DFT results

| Crystal | Symmetry | System | Method | Shortest Sr–Sr distance [Å] |
|---|---|---|---|---|
| rhombohedral Mo₁₅Sr | R-3m, rhombohedral | dopants on mutually distant sites | DFT (r2SCAN) | 5.295 |
| triclinic Ag₄As₄K₅Na₂Sr | P1, triclinic | near configuration | DFT (r2SCAN) | 3.847 |